Simulation summary

| compound | method | valence offset (film less substrate) [eV] | conduction offset (film less substrate) [eV] |
|---|---|---|---|
| hexagonal InN(0001)A on trigonal Ge2Sb2Te5(0001) | r2SCAN+rVV10 with HSE06 band edges | -1.43 | -1.08 |